Calculated properties

- slab of Pca2_1 Hf₀.₅Zr₀.₅O₂(001) in contact on both sides with the Si face of short-circuited CoSi₂(001) electrodes, 8 cation planes thick, ordered alloy, fluorite-type CoSi2 strained to fit the film, abrupt single-domain model, polarization counted from cubic fluorite, with 1/2 H added for each outermost cation at its top interface, polarized toward the top interface: RPBE on r2SCAN+rVV10 geometries (remark: the same calculation in HSE06 missed its lab check; the electrode is strained by up to 5.1%) n-type SBH (polarization away from the interface) 1.29 eV, electron Schottky barrier height with polarization pointing toward the interface 0.87 eV, Φ_p (P pointing away from the interface) 2.84 eV, p-type SBH (polarization into the interface) 3.26 eV
- short-circuited Au(001)/KNbO₃(001)/Au(001) capacitor with a tetragonal P4mm film, 16 cation planes thick, ending in NbO2 below and KO above, fcc Au strained to fit the film, abrupt single-domain model, polarized toward the top interface, reached by spontaneous reversal from the opposite polarity: PBEsol with a finer k-mesh on r2SCAN+rVV10 geometries (remark: the same calculation in HSE06 missed its lab check; sensitive to the k-mesh; a band edge is near the Fermi level in r2SCAN+rVV10, so carriers may spill into the film) n-type SBH (polarization away from the interface) 0.18 eV, electron Schottky barrier height with polarization pointing toward the interface 1.34 eV, Φ_p (P pointing away from the interface) 1.38 eV, p-type SBH (polarization into the interface) 0.22 eV
- zero-bias junction of FE Hf₀.₅Zr₀.₅O₂(001) (Pca2_1) with Ti-terminated TiN(111) on both sides, 8 cation planes thick, ordered alloy, rock-salt TiN strained to fit the film, abrupt single-domain model, polarization counted from cubic fluorite, with 1/2 O added for each outermost cation at its top interface, polarized away from the top interface: r2SCAN+rVV10 (remark: the same calculation in HSE06 missed its lab check; the film became distorted at an interface) n-type SBH (polarization away from the interface) 0.75 eV, electron Schottky barrier height with polarization pointing toward the interface 0.38 eV
- shorted FeCAP made of (001)-oriented Pca21 ZrO₂ and Mo(110) electrodes, 8 cation planes thick, bcc Mo strained to fit the film, abrupt single-domain model, polarization counted from cubic fluorite, with 1/2 H added for each outermost cation at its top interface, polarized toward the top interface: TASK on r2SCAN+rVV10 geometries (remark: the same calculation in HSE06 missed its lab check) n-type SBH (polarization away from the interface) 1.71 eV, electron Schottky barrier height with polarization pointing toward the interface 1.59 eV, Φ_p (P pointing away from the interface) 3.41 eV, p-type SBH (polarization into the interface) 3.53 eV